First-principles data

| Formula | Space group | Case | Theory | Remark | Result |
|---|---|---|---|---|---|
| Sn3AuRh4 | P4/mmm, #123 | - | DFT-r2SCAN | - | volume per atom 17 Å3/atom |
| CrVN | P-31m, #162 | - | r2SCAN+rVV10 | - | formation enthalpy -0.7 eV/atom |
| PbCoGdSi2 | Aem2, #39 | at 2.5 GPa | PET-OMat-S (machine-learned potential) | - | volume per atom 19 Å3/atom |
| MoW5Nb | Fmm2, #42 | -1% biaxial strain in the (010) plane | HSE03 | - | calculated band gap 0.0 eV |
| InB3N3Sb | Cm | - | DFT-PBEsol | - | formation enthalpy -0.7 eV/atom |
| cubic double perovskite strontium aluminum niobate | - | - | LMBJ | doubtful | electron band mass 1.22 m_e |
| Lu2Zr2S7 | Fd-3m | on the lattice of La2Zr2S7 | DFT-r2SCAN | - | polycrystalline Poisson's ratio ν (Hill average) 0.326; longitudinal wave speed cL in a polycrystal 4.504 km/s; S-wave velocity of the polycrystalline material 2.289 km/s; Debye temperature derived from elastic moduli 261.4 K |
| platinum(II) fluoride | Pa-3, #205 | - | DFT-r2SCAN | - | volume per atom 13 Å3/atom |
| VSb3S8 | R-3m, #166 | - | vdW-DF | - | N(E) within ~0.4 eV of EF 0.320 states/eV per atom; degree of spin polarisation around EF 13.50 %; maximum atom-resolved spin moment 1.483 Bohr magnetons |
| CaGe4O9 | C2, #5 | - | GW (G0W0 from r2SCAN) | - | calculated band gap 5.8 eV |
| PbSbAsO6 | P312 | on the lattice of BaSbAsO6 | DFT-PBEsol | - | mh* (harmonic average over directions) 0.695 m_e; G_VRH 39.27 GPa; Hill Young's modulus EH 101.7 GPa; elastic stiffness constant C11 206.1 GPa; elastic stiffness constant C12 92.15 GPa |
| Ti2GaCuS6 | R3, #146 | - | vdW-DF-cx | doubtful: the gap is so narrow that the bands may be inverted | mh* (harmonic average over directions) 0.644 m_e |
| ZnCdCaSi2 | I-4m2, #119 | - | MACE-MPA-0 (machine-learned potential) | - | bulk modulus K 57 GPa |
| ScIn3O6 | R-3, #148 | - | TPSS | - | electron band mass 0.25 m_e |
| AuWZr2 | P4/mmm, #123 | - | MACE-MPA-0 (machine-learned potential) | - | bulk modulus K 126 GPa |
| GaAlPd5Ca | Cmmm, #65 | - | PET-OMAD-S (machine-learned potential) | - | volume per atom 15 Å3/atom |
| barium zinc oxide | P3121, #152 | -2.4% biaxial strain in the (10-10) plane, other dimensions held | DFT-r2SCAN | - | electron band mass 0.41 m_e |
| PbPt6Ta | Amm2, #38 | -1% biaxial strain in the (100) plane | EAM (force field) | doubtful: it relaxed to a cell whose proportions differ from the given one's by over 8% | average in-plane stress (tensile positive) -0.506 GPa |
| IrWO4 | Cmmm, #65 | -1% biaxial strain in the (100) plane | PET-OMAD-S (machine-learned potential) | - | strain energy 3.968 meV/atom; average in-plane stress (tensile positive) -6.064 GPa |
| NbTaTe4 | R3m, #160 | - | r2SCAN+D3(BJ) | - | bulk modulus K 38 GPa |
| BaPbMnO4 | I4mm | - | DFT-r2SCAN | doubtful: the gap is so narrow that the bands may be inverted | electron band mass 0.43 m_e |
| SnZnCdMgS4 | I-4, #82 | - | PET-OMAD-S (machine-learned potential) | - | elastic stiffness constant C11 75.38 GPa; elastic stiffness constant C12 56.96 GPa; elastic stiffness constant C13 49.27 GPa; elastic stiffness constant C33 51.55 GPa; elastic stiffness constant C44 -4.49 GPa |
| ZrCdN2 | I41/amd, #141 | +1.5% uniaxial strain along [001] | DFT-HSE06 | - | calculated band gap 1.5 eV |
| Lu3RhO | R-3c | - | PET-OMat-S (machine-learned potential) | - | lowest optical phonon frequency at Γ (imaginary shown as negative) 29.90 cm^-1 |
| TiRhAgAl | I-4m2 | - | DFT-PBEsol | without LO-TO splitting | highest phonon wavenumber at q = 0 (without LO–TO splitting) 321 cm^-1 |
| Sr6TeS4Se | C2/m, #12 | - | SCAN | - | calculated minimum direct band gap 2.846 eV |
| Co2Pt2Ni3 | R-3m | - | PBEsol+DMFT | - | largest screened d-shell local moment in the paramagnetic phase 1.452 Bohr magnetons; largest instantaneous d-shell magnetic moment 1.843 Bohr magnetons; effective mass enhancement 3.305 |
| Ga2CuAu4Mn | P4/mmm, #123 | - | rMS-RPBEl | not the ground state | net magnetization 0.5 μB/atom |
| Ga2CuCoSr | P4/mmm, #123 | - | DFT-PBEsol | - | reflectivity R(λ = 589 nm) 52.02 %; index of refraction n for 589 nm light 4.318; extinction coefficient at 589 nm 2.778; index of refraction n for 193 nm light 1.193; extinction coefficient at 193 nm 1.949 |
| Ga4InP4Sb | Cm, #8 | - | DFT-PBEsol | - | mh* (harmonic average over directions) 0.145 m_e |
| PtPd7Co | Imm2, #44 | no spin | DFT-PBEsol | - | N(E) within ~0.4 eV of EF 1.909 states/eV per atom |
| Sn3MgN | Pm-3m, #221 | - | TPSS | - | volume per atom 22 Å3/atom |